Computed values

* calcium aluminum chromium oxide Ca$_{3}$Al$_{2}$Cr$_{3}$O$_{12}$ (Ia$\bar{3}$d, No. 230): r2SCAN+U bulk modulus 148 GPa
* Ge$_{5}$P$_{12}$Se$_{5}$ (Pm, No. 6): r2SCAN+rVV10 bulk modulus 29 GPa
* K$_{2}$NaSbSe$_{2}$S$_{2}$ (Fmm2, No. 42): r2SCAN+rVV10 bulk modulus 21 GPa
* FeTiTaO6 (P42nm): r2SCAN+U bulk modulus 227 GPa
* cesium indium oxide CsInO (P3$_{1}$21, No. 152): r2SCAN+rVV10 bulk modulus 18 GPa
* lanthanum copper bismuth antimonide La$_{3}$Cu$_{3}$Bi$_{2}$Sb$_{2}$ (I2$_{1}$3, No. 199): r2SCAN+rVV10 bulk modulus 74 GPa
* KNaTaWO$_{6}$ (R3m, No. 160): DFT-PBEsol bulk modulus 213 GPa
* yttrium telluride YTe$_{2}$ (P4/nmm, No. 129): DFT (r2SCAN) bulk modulus 62 GPa
* ZnZrO3 (R-3c): r2SCAN+rVV10 bulk modulus 198 GPa
* potassium cadmium vanadium sulfide K$_{6}$Cd$_{3}$V$_{4}$S$_{16}$ (I$\bar{4}$3d, No. 220): DFT (r2SCAN) bulk modulus 24 GPa
* BeGaAsTe (Pna21): r2SCAN+rVV10 bulk modulus 65 GPa
* Ti2O3 (C2/c): r2SCAN+U bulk modulus 181 GPa [experiment: Ti2O3 (R-3c): bulk modulus 207.6 GPa (adiabatic)]